Calculations on NbFe2Te3 (space group P21/m) with HSEsol yield a total magnetic moment per atom of 0.81 μB per atom.
Calculations on the (10-10) surface of Ni5Al (space group P-62m) (11.2 Å film) with r2SCAN+rVV10 yield a total magnetic moment per atom of 0.43 μB per atom.